Q: What does SevenNet-l3i5 (machine-learned potential) give for In_Sn in tetragonal SnAuNi2 (space group I4/mmm, no. 139) (1 out of 8) (remark: doubtful)?
A: The substitution energy E_sub is -0.1 eV.

Task: estimate the PET-OMAD-S (machine-learned potential) result for Ga substituting for Ge (site 2 of 2) in Ge2Si3C3 (space group Pm) (1 in 8).
Answer: substitution energy E_sub -0.9 eV

Task: estimate the PET-OMat-S (machine-learned potential) result for Co_Pt in tetragonal Al3CuNi3Pt (space group P4mm, no. 99) (1 out of 4).
Answer: substitution energy E_sub 1.0 eV

Q: What does DFT (LDA) give for Bi_Mo (site 2 of 2) in orthorhombic ReMo2ZrS8 (space group Pmm2, no. 25) (1 out of 4) (remark: doubtful: it includes the strain energy of another functional's geometry)?
A: The substitution energy E_sub is 4.4 eV.

Task: estimate the PET-OMat-S (machine-learned potential) result for Ba_K in triclinic K2B2S7 (space group P-1, no. 2) (1 out of 8).
Answer: substitution energy E_sub -1.3 eV

Task: estimate the PET-MAD-S 1.6 (machine-learned potential) result for Mg_In in trigonal InCuLa (space group P31m, no. 157) (1 out of 9).
Answer: substitution energy E_sub 0.7 eV

Q: What does DFT-r2SCAN give for Cd_Mo in hexagonal Mo3Mg2O8 (space group P63mc, no. 186) (1 out of 6) (remark: doubtful: this method may have relaxed the cell to another structure than the given one)?
A: The substitution energy E_sub is 3.3 eV.

Task: estimate the optB88-vdW result for Ti substituting for Hf (site 1 of 3) in Hf5C4N (space group C2/m) (1 in 15) (remark: doubtful: it includes the strain energy of another functional's geometry).
Answer: substitution energy E_sub 0.5 eV

Task: estimate the DFT (LDA) result for Pb_Zr (15-fold site) in orthorhombic AlZr3S (space group Cmcm, no. 63) (1 out of 18) (remark: doubtful: it includes the strain energy of another functional's geometry).
Answer: substitution energy E_sub 2.2 eV

Q: What does DFT-r2SCAN give for Sn_Si in monoclinic Zr3GeSi (space group C2/m, no. 12) (1 out of 6)?
A: The substitution energy E_sub is 1.2 eV.

Task: estimate the vdW-DF3-opt2 result for Nb substituting for Mo in Mo2CSi (space group P-6m2) (1 in 18) (remark: doubtful: it includes the strain energy of another functional's geometry).
Answer: substitution energy E_sub -0.2 eV

Task: estimate the DFT-r2SCAN result for Mn_Nb in trigonal Nb2Ta6Ti (space group P-3m1, no. 164) (1 out of 8) (remark: doubtful).
Answer: substitution energy E_sub 0.5 eV

Q: What does DFT-PBEsol give for Pb_Mn in L12 Pt3Mn (1 out of 8) (remark: doubtful)?
A: The substitution energy E_sub is 1.4 eV.

Q: What does vdW-DF3-opt2 give for In_Sn (site 1 of 2) in orthorhombic Sn3Cu4AgNi8 (space group Pmmm, no. 47) (1 out of 6) (remark: doubtful: it includes the strain energy of another functional's geometry)?
A: The substitution energy E_sub is 0.3 eV.

Q: What does DFT-r2SCAN give for Sn substituting for As (next to 1 Al and 3 Ga) in InGaAlAs3 (space group P3m1) (1 in 12)?
A: The substitution energy E_sub is 1.8 eV.

Task: estimate the MACE-MPA-0 (machine-learned potential) result for Sn_Bi in monoclinic BiTeO3I (space group P21/c, no. 14) (1 out of 4) (remark: doubtful: it includes the strain energy of another functional's geometry).
Answer: substitution energy E_sub 0.3 eV

Q: What does vdW-DF3-opt1 give for In_Pb (site 2 of 2) in rhombohedral Pb2IrLiO6 (space group R3, no. 146) (1 out of 8) (remark: doubtful: it includes the strain energy of another functional's geometry)?
A: The substitution energy E_sub is -0.8 eV.

Q: What does r²SCAN+SOC give for Hg_Zn in hexagonal AlZn2Sr4Si5 (space group P-6m2, no. 187) (1 out of 6) (remark: doubtful: it includes the strain energy of another functional's geometry)?
A: The substitution energy E_sub is 0.0 eV.

Q: What does DFT-r2SCAN give for Te_Mo in cubic perovskite MoBaO3 (space group Pm-3m, no. 221) (1 out of 8) (remark: doubtful: the cell's symmetry or starting geometry may have kept it from a lower structure)?
A: The substitution energy E_sub is 5.4 eV.

Task: estimate the DFT-PBEsol result for In_Sn (site 1 of 2) in orthorhombic Sn4ZrHf2Au4 (space group Fmm2, no. 42) (1 out of 12).
Answer: substitution energy E_sub 0.6 eV

Task: estimate the PET-OMAD-S (machine-learned potential) result for Ge substituting for Al in BaMgPdAl (space group R3m) (1 in 8).
Answer: substitution energy E_sub -0.6 eV

Task: estimate the DFT-PBEsol result for Pb_Na (site 2 of 2) in rhombohedral BiTaNa2O6 (space group R3, no. 146) (1 out of 8).
Answer: substitution energy E_sub 1.0 eV

Q: What does SevenNet-l3i5 (machine-learned potential) give for Sr_Y in hexagonal Zn3Ni2Y (space group P6/mmm, no. 191) (1 out of 6)?
A: The substitution energy E_sub is 1.0 eV.

Task: estimate the DFT-PBEsol result for B substituting for Si (site 11 of 11) in Ge5Si11 (space group Cm) (1 in 22).
Answer: substitution energy E_sub 0.8 eV